DFT results

compound, symmetry, case, functional, result, experiment
alpha-Si₃N₄, -, "neutral vacancy on the N sublattice (site 4 of 4), 28-atom simulation cell", DFT (PBE), total spin moment ms of the cell 1 μB; max. atomic spin moment ms 0.113 μB, -
monoclinic HfO₂, -, "(010)-oriented surface, 7.7 Å thick film", HSE06@PBE, theoretical energy gap 3.37 eV, "bulk HfO2 (monoclinic, P21/c): band gap = 5.7 eV"
InAlN2, Pmn21, -, PET-OMAD-S (machine-learned potential), Hill-averaged shear modulus GH 82.71 GPa; Hill Young's modulus EH 211.7 GPa; νH 0.280; Vickers hardness predicted by an empirical model 12.49 GPa; polycrystalline longitudinal elastic wave velocity vl 6.997 km s⁻¹; vt (polycrystal) 3.868 km s⁻¹, -
rhombohedral GaAlO₃, "R32, No. 155", "F dopant on an O site (site 1 of 2), 1 of 24 replaced", DFT (PBEsol), unit cell dimension a 4.935 Å; c 13.30 Å; mean dopant–neighbour distance over the 4 closest atoms 2.092 Å; per-atom volume change ΔV/V0 2.212 %, -